First-principles data

Calculations on La4Ac2O6Te3 (Immm) with r²SCAN yield a cell volume per atom of 23.2 Å3/atom.